Calculated properties

formula; space group; system; method; remark; result
Sc-Hf-Al compound ScHf3Al12; P4mm; -; DFT-PBE; -; electronic DOS in a window of about ±0.4 eV centered on the Fermi energy 0.290 states/eV per atom
Hf-Co-Ag-Bi compound Hf12CoAgBi4; P-62m; -; WC; doubtful: it includes the strain energy of another functional's geometry; excess enthalpy over a mechanical mixture of P-62m Hf6CoBi2 and P-62m Hf6AgBi2 -29.09 meV atom⁻¹
Cl2 Cs1 I1; R-3m; (11-20) facet, 12.0 Å film; DFT (LDA); -; calculated E_g^dir 2.227 eV
AgNiIn; I4mm; (100) surface, 6.3 Å film; DFT-r2SCAN; -; electronic DOS in a window of about ±0.2 eV centered on the Fermi energy 0.588 states/eV per atom